Computed values

At the r2SCAN level, the (100) facet of potassium cuprate(III) [Cmcm] (11.2 Å thick) shows a specific surface energy of 0.30 J/m². According to PET-OMAD-S (machine-learned potential), the (10-10) facet of Ti6SnSb2 [P-62m] (12.4 Å thick) has a specific surface energy of 1.59 J/m².